First-principles data

Calculations on Li₂MoCl₆ in R3̄, No. 148 with r²SCAN+U+rVV10 yield an abs(CQ) for Mo of 8.62 MHz, a highest nuclear quadrupole resonance frequency of molybdenum of 2.59 MHz, an electric field gradient Vzz at Cl of 10.8 ×10²¹ V/m², a quadrupole asymmetry parameter for chlorine of 0.33, an abs(CQ) for Cl of 21.3 MHz and a highest nuclear quadrupole resonance frequency of chlorine of 10.9 MHz.
Calculations on Mg₂Se₃O₈ in C2/c, No. 15 with DFT (r2SCAN) yield an elastic stiffness C44 of 27.7 GPa, an elastic stiffness C55 of 39.5 GPa, an elastic stiffness C66 of 16.2 GPa, an elastic stiffness C15 of -2.0 GPa, an elastic stiffness C25 of 4.8 GPa and an elastic stiffness C35 of -12.4 GPa.
With DFT (r2SCAN), we obtain for Pt₆Cu₅P in C2/m, No. 12 a Drude plasma energy ħΩ_p of 5.03 eV, a root mean square (RMS) electron velocity on the Fermi surface of 6.04 ×10⁵ m/s, a bulk resistivity × electron mean free path of 12.5 ×10⁻¹⁶ Ω m², a lowest Drude plasma frequency of 4.33 eV, a Drude plasma energy (maximum over directions) of 6.02 eV and a product of bulk resistivity and mean free path (ρ0λ) along the optimal axis of 9.14 ×10⁻¹⁶ Ω m².
Calculations on Nb₄SnB₂As in P6̄m2, No. 187 with DFT (r2SCAN) yield a reflection dip wavelength λ_dip of 400 nm and a R at the reflectance dip of 45 %.
Calculations on C₂₆H₂₄Br₂CuN₄O₈ in P1̄, No. 2 with r²SCAN+rVV10 yield a N 2p orbital occupancy per atom of 3.7, an occupied N 2p band center relative to the valence band maximum of -5.53 eV, a H 1s orbital occupancy per atom of 0.6, an occupied H 1s band center relative to the valence band maximum of -6.70 eV, a Cu 3d orbital occupancy per atom of 9.3 and an occupied Cu 3d band center relative to the valence band maximum of -1.91 eV.
Calculations on Li₂PdP₂O₇ in Imma, No. 74 with r²SCAN+SOC yield a r2SCAN Eg w/ SOC of 1.29 eV.
With DFT (r2SCAN), we obtain for Rb₃PuO₄ in P2/c, No. 13 a V/N of 20 A^3/atom.
Calculations on Na₃Tl₅I₈ in R3̄m, No. 166 with r²SCAN+rVV10 yield a ΔEf of -1.0 eV/atom.
Calculations on LuTeAt in Pmmn with r²SCAN shifted to the HSE06 gap+SOC yield a zero-frequency electronic refractive index of 2.63, a high-frequency dielectric constant of 6.91, an optical constant n at 589 nm of 3.03, a Δn(λ → ∞) of 0.182, a birefringence at 589 nm of 0.413 and a threshold energy for direct absorption of 1 per micrometer of 2.30 eV.
With DFT (r2SCAN), we obtain for SrCa₂IrO₅ in Immm, No. 71 an elastic stiffness C44 of 77.9 GPa, an elastic stiffness C55 of 63.7 GPa and an elastic stiffness C66 of 18.9 GPa.
With DFT (r2SCAN), we obtain for SrAuGa in P63/mmc a DOS(EF) of 0.56 per eV per atom.
With r²SCAN+U, we obtain for Cr₃W(PO₄)₆ in P1, No. 1 an elastic stiffness C45 of -2.6 GPa, an elastic stiffness C46 of 0.1 GPa and an elastic stiffness C56 of -2.3 GPa.